Simulation summary

1. V6Si5 (Ibam), (121) surface: DFT-PBEsol work function 4.3 eV
2. NP-LaPtSn(1 0 1): r²SCAN+rVV10 work function 2.9 eV
3. Hf4NiGa(1 0 2) (P4/mcc): DFT (r2SCAN) work function 3.7 eV
4. hcp Tl(20-21): r²SCAN+rVV10 work function 3.7 eV; vs observed: Tl (P63/mmc): work function 3.7 eV (average over several experimental determinations)